Computed values

Task: estimate the revPBE result for K10N3I in P-6m2.
Answer: atomic volume 39.7 Å³/atom

Q: What does PBE give for ordered Mg0.4Zn0.6O in No. 44?
A: The atomic volume is 12.3 Å³/atom.